## α-cristobalite SiO$_{2}$(101) slab with 4.9 single Si–OH groups per square nanometer of surface, reaction O-H* + GeH4 → O-GeH3* + H2 (first ligand exchange), simulation box cross-sectional area: 1.63 nm2
r²SCAN+rVV10 results
remark: this method missed its lab check on barriers
forward barrier from the adsorbed state: 2.01 eV
ΔE‡ relative to separated reactants: 1.78 eV
reverse activation energy relative to the adsorbed products: 2.05 eV
maximum rise in energy from any state to a later one on the full reaction and desorption profile: 2.01 eV